NiSi2 [Fm-3m], randomly distributed substitutional Cl on Si sites, Si-site fraction 9%, overall site fraction 5.8/100, no phonons, direction-averaged by PBEsol + Kubo-Greenwood (remark: many defects may have changed form on relaxing) → residual (zero-temperature) resistivity 119 μΩ cm, residual resistivity per unit defect concentration 21 μΩ cm per % of sites
amorphous solid Ta54N36O10, static configuration from a melt quench by LDA + Kubo-Greenwood on PBEsol geometries (remark: the same calculation in r2SCAN missed its lab check on glasses; the true value may be far higher, owing to localization; a learned potential made the glass) → residual electrical resistivity ρ_res 280 μΩ cm
Rh [Fm-3m], randomly distributed substitutional F on Rh sites, mean over directions with stationary atoms, 12.0 defects for every 100 sites of the host lattice by r2SCAN + Kubo-Greenwood on PBEsol geometries (remark: the lattice partly rebuilt itself on relaxing) → residual (zero-temperature) resistivity 43.8 μΩ cm, residual resistivity per unit defect concentration 3.6 μΩ cm per % of sites
Cr3Si [Pm-3n], randomly placed Cr vacancies, 6.2 per 100 lattice sites, or 8% of the Cr sites, begun with parallel moments, atoms at rest, averaged over directions, two spin channels in parallel by PBEsol + Kubo-Greenwood (remark: spin mixing could raise it; from only one cell) → residual (zero-temperature) resistivity 104 μΩ cm, residual resistivity per unit defect concentration 17 μΩ cm per % of sites
amorphous solid Ru36Ta24C40, static configuration from a melt quench by LDA + Kubo-Greenwood on PBEsol geometries (remark: the same calculation in r2SCAN missed its lab check on glasses; some light atoms bonded to each other; a learned potential made the glass) → residual electrical resistivity ρ_res 205 μΩ cm
RhAl [Pm-3m], randomly distributed substitutional Ni on Rh sites, Rh-site fraction 6%, overall site fraction 2.8/100, no phonons, direction-averaged by PBEsol + Kubo-Greenwood (remark: the extrapolation to zero broadening is over 20% unsure) → residual (zero-temperature) resistivity 13.0 μΩ cm, residual resistivity per unit defect concentration 4.6 μΩ cm per % of sites
NiSi [Pnma], randomly placed Mo atoms on Ni sites, 3.1 per 100 lattice sites, or 6% of the Ni sites, atoms at rest, averaged over directions by r2SCAN + Kubo-Greenwood on PBEsol geometries (remark: a cell changed shape, which a film might not allow) → residual (zero-temperature) resistivity 74.6 μΩ cm, residual resistivity per unit defect concentration 24 μΩ cm per % of sites
amorphous V3Si, melt-quenched, begun with parallel moments, atoms at rest, two spin channels in parallel by LDA + Kubo-Greenwood on PBEsol geometries (remark: the same calculation in PBEsol missed its lab check on glasses; spin mixing could raise it; a learned potential made the glass) → residual electrical resistivity ρ_res 152 μΩ cm
amorphous solid Ir24Ta36N40, static configuration from a melt quench by LDA + Kubo-Greenwood on PBEsol geometries (remark: the same calculation in r2SCAN missed its lab check on glasses; the true value may be far higher, owing to localization; its elements have begun to separate, so it may depend on the cell's size; a learned potential made the glass) → residual electrical resistivity ρ_res 370 μΩ cm
Ni3Al [Pm-3m], random distribution of aluminum vacancies, defect site fraction 12.0/100 overall, 48% on Al sites, FM initial guess, static ions, mean over x, y and z, σ = σ_↑ + σ_↓ by LDA + Kubo-Greenwood on PBEsol geometries (remark: over 15% unsure, as the sampled cells differ; spin mixing could raise it; any ferromagnetism of this host is weak, and may not be real; the lattice partly rebuilt itself on relaxing; a cell changed shape, which a film might not allow) → residual (zero-temperature) resistivity 49.5 μΩ cm, residual resistivity per unit defect concentration 4.1 μΩ cm per % of sites
Ta [Im-3m], randomly placed Ni atoms on Ta sites, 3.0 per 100 lattice sites, atoms at rest, averaged over directions by r2SCAN + Kubo-Greenwood on PBEsol geometries → residual (zero-temperature) resistivity 11.1 μΩ cm, residual resistivity per unit defect concentration 3.7 μΩ cm per % of sites
Ru [P63/mmc], randomly placed Zn atoms on Ru sites, 6.2 per 100 lattice sites, atoms at rest, averaged over directions by LDA + Kubo-Greenwood on PBEsol geometries → residual (zero-temperature) resistivity 36.1 μΩ cm, residual resistivity per unit defect concentration 5.8 μΩ cm per % of sites
amorphous solid Ta54Si36N10, static configuration from a melt quench by LDA + Kubo-Greenwood on PBEsol geometries (remark: the same calculation in r2SCAN missed its lab check on glasses; quenched so fast that a real film may be bonded otherwise; a learned potential made the glass) → residual electrical resistivity ρ_res 179 μΩ cm
CuAl2 [I4/mcm], randomly placed Co atoms on Cu sites, 11.9 per 100 lattice sites, or 36% of the Cu sites, atoms at rest, averaged over directions by LDA + Kubo-Greenwood on PBEsol geometries → residual (zero-temperature) resistivity 21.1 μΩ cm, residual resistivity per unit defect concentration 1.8 μΩ cm per % of sites
amorphous solid Mo36Si54N10, static configuration from a melt quench by LDA + Kubo-Greenwood on PBEsol geometries (remark: the same calculation in r2SCAN missed its lab check on glasses; the true value may be far higher, owing to localization; glasses richer in Si come out far too low; quenched so fast that a real film may be bonded otherwise; a learned potential made the glass) → residual electrical resistivity ρ_res 310 μΩ cm